formula; space group; functional; remark; ΔH_mix relative to K2MgZrS4 (P2/m) and K2MgZrSe4 (P2/m) [meV atom⁻¹]
monoclinic K2MgZrSeS3; Pm; DFT (LDA); doubtful: it includes the strain energy of another functional's geometry; 1.268
monoclinic K2MgZrSe2S2; P2/m; WC; doubtful: it includes the strain energy of another functional's geometry; 3.979